Calculated properties

* Lu-Ni-Al compound LuNi₂Al (space group Fm3̄m, #225): PBEsol, quasi-harmonic to first order mean linear thermal expansivity at room temperature calculated with the PBEsol functional 14.1 ppm/K, average linear thermal expansion coefficient from 300 to 1000 K calculated with PBEsol 14.7 ppm/K, average Grüneisen parameter at room temperature (PBEsol) 2.01